rhombohedral MgAl$_2$TiO$_6$ in R$\bar{3}$ / PET-OMat-S (machine-learned potential) / frequency of the lowest Γ-point optical mode (negative values denote imaginary frequencies): 119.5 cm⁻¹ / lattice thermal conductivity at 300 K, averaged over x, y and z: 7.373 W/m-K / lattice thermal conductivity κ$_⊥$ (normal to c) at 300 K: 9.023 W/m-K / c-axis lattice thermal conductivity at 300 K: 4.074 W/m-K / orientation-averaged phonon thermal conductivity at 300 K for isotopically pure material: 7.414 W/m-K
LuZnAl in Imma / DFT (r2SCAN) / dimensionless electron–phonon coupling λ$_{el}$-ph: 0.367 / mean free path of electrons at 300 K: 7.277 nm
rhombohedral ordered In$_{0.375}$Ga$_{0.625}$P$_{0.25}$As$_{0.75}$ in R3m, at p = 1 GPa / r2SCAN+D4 / volume per atom: 23.6 A^3/atom
orthorhombic ordered W$_{0.5}$Mo$_{0.5}$Pt in Pmm2 / DFT (PBEsol) / density of electronic states g(E) within roughly 0.2 eV on either side of the Fermi level: 0.714 states/eV per atom / average Fermi velocity: 3.712 10⁵ m/s / isotropic shear modulus μ (Hill approximation): 161.2 GPa / Young's modulus (Voigt–Reuss–Hill average): 413.4 GPa / Drude ħω_p (rms average over x, y and z): 5.017 eV / directionally averaged resistivity–mean free path product: 9.697 10⁻¹⁶ Ω m²
cubic La$_7$In in Fm$\bar{3}$m, +1.5% strain applied along the [110] axis / HISS / density of electronic states g(E) within roughly 0.2 eV on either side of the Fermi level: 1.164 states/eV per atom / strain energy: 0.142 meV atom⁻¹ / uniaxial stress σ (positive in tension): 0.286 GPa
monoclinic Ca$_2$Cd$_3$Se$_4$Te in Cm / hybrid DFT (HSE06) / calculated E$_{gap}$: 1.39 eV
Ta2NbMn3Co3Ga3 in Imm2 / DFT (PBEsol) / mean Nb–neighbor distance (8 nearest neighbors): 2.545 Å
orthorhombic Ca$_2$CuO$_3$ in Immm / TPSS / density of electronic states g(E) within roughly 0.4 eV on either side of the Fermi level: 0.138 states/eV per atom
monoclinic SiAs in C2/m, at 3 GPa / r2SCAN+D3(BJ)+SOC / volume per atom: 20.8 A^3/atom
trigonal In$_4$N$_3$P in P3m1 / MACE-MPA-0 (machine-learned potential) / volume per atom: 18.2 A^3/atom
tetragonal IrAlCu$_6$ in P4/mmm / DFT (r2SCAN) / electron-phonon resistivity at 300 K: 7.5 μΩ-cm
trigonal ScZn$_2$ in P$\bar{3}$m1 / DFT (r2SCAN) / a-axis lattice constant: 4.536 Å / c: 5.638 Å / crystallographic density D$_x$: 5.808 g/cm3 / average nearest-neighbor distance ⟨d$_{NN}$⟩: 2.739 Å
trigonal B$_3$PAsSb in P3m1 / PET-MAD-S 1.6 (machine-learned potential) / volume per atom: 14.4 A^3/atom
tetragonal ordered In$_{0.4}$Ga$_{0.6}$N in I$\bar{4}$m2 / GFN1-xTB (tight binding) / volume per atom: 14.4 A^3/atom
monoclinic Y$_2$SiC$_2$N$_6$ in C2/m / DFT (r2SCAN) / crystallographic density D$_x$: 3.554 g/cm3 / average nearest-neighbor distance ⟨d$_{NN}$⟩: 1.502 Å / a-axis lattice constant: 14.20 Å / unit cell dimension b: 3.707 Å / c: 5.588 Å / conventional unit-cell parameter β: 93.80 degrees
MgHgS2 in P-4m2, at 1 GPa / PET-OMat-S (machine-learned potential) / lattice thermal conductivity at 300 K, averaged over x, y and z: 2.744 W/m-K / lattice thermal conductivity κ$_⊥$ (normal to c) at 300 K: 3.356 W/m-K / c-axis lattice thermal conductivity at 300 K: 1.522 W/m-K / orientation-averaged phonon thermal conductivity at 300 K for isotopically pure material: 2.784 W/m-K